DFT results

With r2SCAN+rVV10 on a learned potential's paths, we obtain for chlorine vacancy hopping in cotunnite (PbCl2) (Pnma, No. 62) (ion charge: -1, path: the easiest) a migration barrier of 0.25 eV.

With DFT-HSE06, we obtain for Fe migration by the interstitial mechanism in BeO (P63mc) (wurtzite, charge 0, unpaired electrons: 2) a migration energy in the (0 0 1) plane of 0.65 eV.

Calculations on tungsten interstitial migration in gallium antimonide GaSb (net charge 0) with DFT-HSE06 (remark: At the highest saddle the closed shell isn't the lowest electronic state; If the spin changes on the way, to 2 unpaired electrons, the barrier in r2SCAN in the smaller cell could be as low as 1.24 eV; In r2SCAN, in the smaller cell, this record's own spin lies at only 1.50 eV at the highest saddle of the path with 2 unpaired electrons; If the spin changes on the way, to 4 unpaired electrons, the barrier in HSE06 could be as low as 1.10 eV) yield an energy barrier for migration in three dimensions of 1.92 eV.

Calculations on copper interstitial migration in ordered zinc-blende In0.5Ga0.5As (singly positive) with RPA+ on r2SCAN's orbitals (remark: The lowest form's or the saddle's largest moves, in the smaller cell and then in HSE06, add up to over 0.8 Å, so HSE06's value is less sure) yield a diffusion barrier in the (0 0 1) plane of 0.32 eV.

With CCSD(T) embedded in RPA+, we obtain for Cl migration by the interstitial mechanism in SnO (tetragonal, charge -1) (remark: this method missed its lab check) a diffusion barrier in the (0 0 1) plane of 0.09 eV.

Calculations on antimony interstitial migration in ordered ferroelectric Hf0.5Zr0.5O2 (Pc, No. 7) (net charge +5) with DFT-r2SCAN (remark: The r2SCAN search in the smaller supercell gave a path whose top lies 0.3 eV above this path's highest saddle in that same cell; In r2SCAN the search met a form with two or more host atoms on other elements' sites, 2.4 eV under the path's top) yield a migration energy in the (0 1 0) plane of 2.74 eV and an upper-bound estimate of the three-dimensional migration energy barrier of 3.75 eV.

Calculations on vanadium interstitial migration in Ge (doubly positive, unpaired electrons: 3) with DFT-HSE06 yield a 3D migration energy barrier Em of 1.07 eV.

With RPA+ on HSE06's orbitals, we obtain for manganese interstitial migration in polar orthorhombic HfO2 (triply positive, unpaired electrons: 4) (remark: r2SCAN's barrier changed by +0.44 eV from the smaller supercell to the larger, so it may not be converged in the cell's size; r2SCAN's value in the smaller cell, where this and the later corrections are taken, differs from the larger cell's by 0.45 eV; this method missed its lab check) an energy barrier to migration along [0 0 1] of 2.37 eV.

Calculations on oxygen interstitial migration in gallium phosphide GaP (net charge 0) with DFT-r2SCAN yield an energy barrier for migration in three dimensions of 2.33 eV.

Calculations on scandium vacancy hopping in La5ScZn4 intermetallic (P4/mmm, No. 123) (path: the easiest) with r2SCAN on a learned potential's paths yield a migration barrier of 0.99 eV.

With DFT-r2SCAN, we obtain for silicon interstitial migration in hexagonal La2O3 (P-3m1, No. 164) (net charge +4) (remark: The lowest form's or the saddle's largest moves, in the smaller cell and then in HSE06, add up to over 0.8 Å, so HSE06's value is less sure) a migration energy in the (0 0 1) plane of 2.35 eV and an upper-bound estimate of the three-dimensional migration energy barrier of 3.14 eV.

With CCSD(T) embedded in RPA+, we obtain for Cu migration by the interstitial mechanism in GeO2 (rutile, charge +1) (remark: this method missed its lab check) an energy barrier to migration along [0 0 1] of 0.09 eV.

With DFT-HSE06, we obtain for nickel interstitial migration in zircon-type ZrSiO4 (net charge 0) (remark: this method missed its lab check) an energy barrier to migration along [0 0 1] of 0.03 eV.

Calculations on silver-vacancy-assisted migration of silver-site titanium in Ag with DFT-r2SCAN yield a 3D migration energy barrier Em of 0.66 eV, a maximum E_saddle among steps that move the dopant of 0.66 eV, a Q (diffusion) of 1.54 eV, a vacancy formation energy (Evf) of 0.86 eV and a solute–vacancy pair binding energy (negative = repulsive) of -0.02 eV. In the lab, Ag (phase not stated) shows an activation energy of diffusion of 198 kJ/mol (for Ti, 1051 to 1220 K, dilute alloy interdiffusion).

With HSE06 on a learned potential's paths, we obtain for thallium interstitial migration in thallium tantalum sulfide Tl3TaS4 (I-43m, No. 217) (ion charge: 1, path: the easiest) a migration barrier of 0.03 eV.

With r2SCAN+rVV10 on a learned potential's paths, we obtain for lanthanum interstitial migration in La2SbTe (P4/mmm, No. 123) (path: the easiest) a migration barrier of 0.45 eV.

With DFT-HSE06, we obtain for germanium interstitial migration in 3C-SiC (F-43m, No. 216) (net charge 0) a 3D migration energy barrier Em of 1.92 eV.

With HSE06 on a learned potential's paths, we obtain for calcium interstitial migration in langasite-type Ca3Al3NbSi2O14 (ion charge: 2, path: the easiest) a migration barrier of 0.40 eV.

With RPA+ on HSE06's orbitals, we obtain for aluminum interstitial migration in cadmium telluride CdTe (singly positive) (remark: In earlier runs, with structures that HSE06 relaxed itself, its barrier was 0.68 eV, so r2SCAN's may not suit this or the later methods; this method missed its lab check) an energy barrier for migration in three dimensions of 0.42 eV.

Calculations on chlorine interstitial migration in zinc-blende ZnS (singly negative) with RPA+ on HSE06's orbitals (remark: r2SCAN's value in the smaller cell, where this and the later corrections are taken, differs from the larger cell's by 0.23 eV; this method missed its lab check) yield an energy barrier for migration in three dimensions of 0.40 eV.

With CCSD(T) embedded in RPA+, we obtain for copper interstitial migration in Si (singly positive) an energy barrier for migration in three dimensions of 0.11 eV.

Calculations on fluorine interstitial migration in rhombohedral LaAlO3 (singly negative) with RPA+ on r2SCAN's orbitals (remark: this method missed its lab check) yield an energy barrier for migration in three dimensions of 0.93 eV.

With CCSD(T) embedded in RPA+, we obtain for Fe migration by the interstitial mechanism in TiO2 (rutile, charge +3, unpaired electrons: 3) (remark: The test that the top is a first-order saddle didn't settle; If the spin changes on the way, to 5 unpaired electrons, the barrier in r2SCAN could be as low as 0.20 eV; In HSE06 the form with 5 unpaired electrons is 0.30 eV lower, and its own barrier is 0.24 eV; this method missed its lab check) an energy barrier to migration along [0 0 1] of 0.70 eV.

Calculations on H migration by the interstitial mechanism in C (diamond-cubic, charge -1) with RPA+ on r2SCAN's orbitals yield an energy barrier for migration in three dimensions of 2.29 eV.

Calculations on aluminum-vacancy-assisted migration of aluminum-site germanium in aluminum nitride AlN (doubly negative) with DFT-r2SCAN (remark: this method missed its lab check) yield a diffusion barrier in the (0 0 1) plane of 2.49 eV.

With DFT-r2SCAN, we obtain for sodium interstitial migration in zinc oxide ZnO (singly positive) a migration energy in the (0 0 1) plane of 0.94 eV and an upper-bound estimate of the three-dimensional migration energy barrier of 1.05 eV.

With DFT-HSE06, we obtain for nickel interstitial migration in ordered zinc-blende Si0.5Ge0.5 (F-43m, No. 216) (net charge 0) a 3D migration energy barrier Em of 0.39 eV.

Calculations on zinc interstitial migration in θ-Al2O3 (doubly positive) with CCSD(T) embedded in RPA+ (remark: this method missed its lab check) yield an energy barrier to migration along [0 1 0] of 0.98 eV.

Calculations on Co migration by the interstitial mechanism in BAs (zinc-blende, charge 0, unpaired electrons: 1) with RPA+ on r2SCAN's orbitals (remark: this method missed its lab check) yield an energy barrier for migration in three dimensions of 1.46 eV.

Calculations on In migration by the vacancy mechanism in hexagonal InGaO3 (P63/mmc) (charge: 3, path: the easiest) with HSE06 on a learned potential's paths yield a migration barrier of 2.37 eV.

Calculations on boron interstitial migration in zinc telluride ZnTe (singly negative) with DFT-HSE06 yield a 3D migration energy barrier Em of 0.78 eV.

Calculations on nitrogen interstitial migration in bixbyite In2O3 (triply positive) with CCSD(T) embedded in RPA+ (remark: this method missed its lab check) yield an energy barrier for migration in three dimensions of 0.99 eV.